[HSE06+D3(BJ)//r2SCAN+rVV10] adsorbed Bi 2-mer on clean rutile-type TiO2(110), lowest-energy isomer identified, without surface reaction (remark: the same calculation in r2SCAN+rVV10 missed its lab check; depends on the slab's thickness): binding energy per atom relative to isolated adatoms (positive = bound) = 0.75 eV, energy cost of splitting off one atom as an isolated adatom = 1.50 eV, per-atom atomization energy of the supported cluster, to free atoms and the bare surface = 1.92 eV
[DFT (PBEsol)] W_2 on H-terminated Si(100)-(2×1), one H per dimer atom, putative ground state, reactive adsorption included (remark: the same calculation in r2SCAN+rVV10 missed its lab check; an atom lies within the surface; includes the cost of raising sunken adatoms to the surface; it reacts with the surface, and a lower structure may well be missing): binding energy per atom relative to isolated adatoms (positive = bound) = 0.26 eV